{"formula": "polar orthorhombic (Pca21) HfO2", "case": "stress-free, uniform polarization reversal through the tetragonal structure", "xc": "DFT-LDA", "remark": "not checked against measurements", "polarization switching barrier [meV per formula unit]": 78.9}
{"formula": "wurtzite-structure Ga0.75Sc0.25N with 12.5% of its cation sites occupied by B", "case": "stress-free, one quasi-random Ga30Sc12B6N48 cell, uniform polarization reversal through the layered hexagonal structure", "xc": "HSE06 on r²SCAN+rVV10 geometries", "remark": "not checked against measurements", "polarization switching barrier [meV per formula unit]": 260.1}
{"formula": "Y/Nb co-substituted Pca2₁ HfO2 (Y on 3.12% of cation sites, Nb on 3.12% of cation sites)", "case": "stress-free, one quasi-random Hf30YNbO64 cell, uniform polarization reversal through the tetragonal structure", "xc": "r²SCAN+rVV10", "remark": "not checked against measurements", "polarization switching barrier [meV per formula unit]": 75.0, "total energy change on polarization reversal with the dopant configuration frozen [meV per formula unit]": -1.7, "spontaneous polarisation along c, taken as half the switched charge [μC/cm2]": 53.8}
{"formula": "wurtzite-structure GaN with 8.33% of its cation sites occupied by B", "case": "(0001) film at -1% biaxial strain, one quasi-random Ga44B4N48 cell, uniform polarization reversal through the layered hexagonal structure", "xc": "DFT-LDA", "remark": "not checked against measurements", "polarization switching barrier [meV per formula unit]": 536.5, "total energy change on polarization reversal with the dopant configuration frozen [meV per formula unit]": -0.1}
{"formula": "wurtzite-structure AlN with 16.7% of its cation sites occupied by La", "case": "(0001) film at -3% biaxial strain, one quasi-random Al40La8N48 cell, lowest unconstrained path found for polarization reversal in 48 formula units", "xc": "DFT (PBEsol)", "remark": "not checked against measurements", "polarization switching barrier [meV per formula unit]": 52.1}
{"formula": "polar orthorhombic (Pca21) HfO2 with La on 12.5% of the cation sites and Mo on 6.25% of the cation sites", "case": "stress-free, one quasi-random Hf26La4Mo2O64 cell, lowest unconstrained path found for polarization reversal in 32 formula units", "xc": "HSE06 on r²SCAN+rVV10 geometries", "remark": "not checked against measurements; the path passes a structure below both polar states", "polarization switching barrier [meV per formula unit]": 14.1}
{"formula": "polar orthorhombic HfO2 (space group Pca2_1) with compensating V_O on 1.56% of O sites and Al on 6.25% of cation sites, the dopants filling adjacent cation planes normal to the b axis in turn", "case": "stress-free, Hf30Al2O63 cell, lowest unconstrained path found for polarization reversal in 32 formula units", "xc": "HSE06 on r²SCAN+rVV10 geometries", "remark": "not checked against measurements", "polarization switching barrier [meV per formula unit]": 18.3}
{"formula": "wurtzite GaN co-doped with Mg (16.7% of cation sites) and Si (16.7% of cation sites)", "case": "stress-free, one quasi-random Ga32Mg8Si8N48 cell, lowest unconstrained path found for polarization reversal in 48 formula units", "xc": "r²SCAN+rVV10", "remark": "not checked against measurements", "polarization switching barrier [meV per formula unit]": 103.6}